NbRhPt₂ in P4/mmm
functional: r2SCAN meta-GGA
calculated band gap with spin-orbit coupling: 0.00 eV

NbRh3In2 in P4/mmm
functional: r2SCAN meta-GGA
width of hyperbolic range: 0.00 eV
mean interband ε2 from 800 to 2500 nm: 34

CaV₂Al₂₀ in Fd3̄m
functional: r2SCAN meta-GGA
reflectance (450 nm): 68 %
reflectance (550 nm): 67 %
reflectance (633 nm): 67 %
reflectance (650 nm): 68 %

Ru₅Al₄Ge in P4/mmm
functional: r2SCAN meta-GGA
formation energy: -0.6 eV/atom

YPd7Ge2 in I4/mmm
functional: r2SCAN meta-GGA
permittivity at 633 nm (ε1): 5.7
permittivity at 633 nm (ε2): 24

Pd₃Sn₂S₂ in I2₁3
functional: r2SCAN meta-GGA
density: 7.41 g/cm³

C22H4F10N4O2 in P-1
functional: HSE06 hybrid DFT
calculated band gap: 3.1 eV

CaRh₂IrGa₄ in R3̄m
functional: r2SCAN meta-GGA
permittivity at 633 nm (ε1): 3.1
permittivity at 633 nm (ε2): 20

C₆H₁₈Cl₄P₂Re in P2₁/c
functional: r²SCAN+rVV10
field gradient Vzz (Re): -17.0 ×10²¹ V/m²
field gradient's asymmetry (Re): 0.22
quadrupole coupling size (Re): 795 MHz
highest NQR line (Re): 236 MHz
field gradient Vzz (P): -6.34 ×10²¹ V/m²
field gradient's asymmetry (P): 0.02

BiInTaO6 in P42nm
functional: r2SCAN meta-GGA
states at the Fermi level per eV per atom of its element (Bi 6s): 0.40
states at the Fermi level per eV per atom of its element (Bi 6p): 0.026
states at the Fermi level per eV per atom of its element (In 5s): 0.010
states at the Fermi level per eV per atom of its element (In 5p): 0.015
states at the Fermi level per eV per atom of its element (Ta 5d): 0.16
states at the Fermi level per eV per atom of its element (O 2p): 0.17

MgAg5Au5 in P-1
functional: r2SCAN meta-GGA
volume: 18 Å³/atom

Rb4VS4 in P42/nmc
functional: r²SCAN+rVV10 shifted to the HSE06 gap
calculated onset above band gap: 0.07 eV
onset of direct absorption at 10 per μm: 2.85 eV
direct absorption at 589 nm: 3.2 per μm
efficiency of an ideal solar cell 0.5 μm thick by direct absorption: 9.6 %